Calculated properties

At the r2SCAN+rVV10 level, the reaction Mo(CO)6 → Mo(CO)5* + CO at a full inhibitor layer of bis(dimethylamino)dimethylsilane (bound by SiMe2(NMe2)2 + H* → SiC4H12N* + C2H7N; 1.8 per nm²), less one molecule per cell, on a-Al₂O₃ with a surface OH coverage of 7.2 per nm² (1.11 nm² supercell) (remark: an unconfirmed saddle; one patch of a glass that a learned potential made; the slab has a lower form) shows a transition-state Bader charge of the reacting O atom of -1.39 e, a transition-state Bader charge of the reacting Mo atom of 1.50 e and a transition-state Bader charge of the reacting C atom of 1.08 e.
According to r2SCAN+rVV10, the reaction O-[C3H9Si]* + WF6 → O-WF5* + [C3H9Si]F at a full inhibitor layer of (dimethylamino)trimethylsilane (bound by SiMe3(NMe2) + H* → SiC3H9* + C2H7N; 2.8 per nm²), less one molecule per cell, on a-SiO₂ with a surface OH coverage of 4.1 per nm² (1.45 nm² supercell) (remark: one patch of a glass that a learned potential made; the slab has a lower form) has a transition-state Bader charge of the reacting O atom of -1.46 e, a transition-state Bader charge of the reacting Si atom of 2.98 e, a transition-state Bader charge of the reacting W atom of 3.45 e and a transition-state Bader charge of the reacting F atom of -0.74 e.
According to r2SCAN+rVV10, the reaction O-H* + Hf(MeCp)2Me(OMe) → O-Hf(MeCp)2(OMe)* + CH4 (Hf(MeCp)2Me(OMe) = methoxo(methyl)bis(methylcyclopentadienyl)hafnium) at a full inhibitor layer of butanethiol (bound by BuSH + OH* → C4H9S* + H2O; 3.3 per nm²), less one molecule per cell, on amorphous HfO2 with 6.7 OH per nm² (1.19 nm² cell) (remark: one patch of a glass that a learned potential made) has a transition-state Bader charge of the reacting O atom of -1.29 e, a transition-state Bader charge of the reacting H atom of 0.50 e, a transition-state Bader charge of the reacting Hf atom of 2.35 e and a transition-state Bader charge of the reacting C atom of -0.44 e.